A neutral Zn vacancy (site 1 of 2) in CdHgZnSe3 (space group P1) (24-atom cell, from the pure elements) was studied in SevenNet-0 (machine-learned potential), where its formation energy equals 2.2 eV.